compound; space group; functional; DOS at the Fermi level [per eV per atom]
orthorhombic GeRu₄Ti₃; Pmmm, no. 47; DFT (r2SCAN); 0.14
orthorhombic PtZr₅; Cmmm, no. 65; DFT (r2SCAN); 0.86
Pd6CuGa5; P2/m; DFT (r2SCAN); 0.35
cubic BRu₃Zr; Pm3̄m, no. 221; DFT (r2SCAN); 0.42
trigonal Ca₂GaIn₃; P3m1, no. 156; DFT (r2SCAN); 0.13
Y8NiAl3; P63mc; DFT (r2SCAN); 0.63
Sc4CuGa3; R-3m; DFT (r2SCAN); 0.68
tetragonal CuRh₂Si; P4/mmm, no. 123; DFT (r2SCAN); 0.37
Pd12Au3Ge; P4/mmm; DFT (r2SCAN); 0.96
monoclinic Au₅La₅Rh₂; C2/m, no. 12; DFT (r2SCAN); 0.58
monoclinic CoLa₆Ru₂; P2₁/c, no. 14; DFT (r2SCAN); 0.79
tetragonal Ni₄S₄Ti; I4̄2m, no. 121; DFT (r2SCAN); 0.69
orthorhombic AlTb; Pbcm, no. 57; DFT (r2SCAN); 0.52
orthorhombic TaVW₁₄; Cmmm, no. 65; DFT (r2SCAN); 0.36
Sc2NiGa3; Cm; DFT (r2SCAN); 0.47
Mg3Pt; P63cm; DFT (r2SCAN); 0.46
cubic Cr₂Mo; Fd3̄m, no. 227; DFT (r2SCAN); 1.38
monoclinic Ag₂La₂Mg₃; C2/m, no. 12; DFT (r2SCAN); 0.64
orthorhombic BiInOSc₄; Cmcm, no. 63; DFT (r2SCAN); 0.48
orthorhombic Ba₃Ga₉Pt₂; Immm, no. 71; DFT (r2SCAN); 0.38
tetragonal Au₁₄InZn; P4/mmm, no. 123; DFT (r2SCAN); 0.30
triclinic CuPd₂Zn₈; P1̄, no. 2; DFT (r2SCAN); 0.26
tetragonal Au₄InMg₃; P4/mmm, no. 123; DFT (r2SCAN); 0.25
monoclinic CoPV; P2₁/m, no. 11; DFT (r2SCAN); 0.12